Calculated properties

Pt4Ni3Ga in I4/mmm, (100) surface, 9.6 Å film by HSE12s (remark: doubtful: the cells may be in different spin or electronic states, so their differences needn't come from the stated change) -> density of states N(E) averaged over approximately EF ± 0.2 eV 0.232 states/eV per atom, spin polarization around the Fermi energy -9.93 %, maximum local spin moment 1.687 μB
hexagonal close-packed elemental tin(11-20) surface, 10.1 Å thick film by rVV10 (remark: doubtful) -> density of states N(E) averaged over approximately EF ± 0.2 eV 0.589 states/eV per atom
Ag3 Cu2(101) surface in #129, 5.6 Å thick film by HSE12 -> density of states N(E) averaged over approximately EF ± 0.2 eV 0.211 states/eV per atom
As1 Ni1 Sc2, film, in (010) orientation,, about 9 Å thick, orientation given in the ordered crystal's axes, with palladium in place of the outermost nickel by HSE06 -> density of states N(E) averaged over approximately EF ± 0.2 eV 0.352 states/eV per atom, spin polarization around the Fermi energy -7.24 %, maximum local spin moment 0.245 μB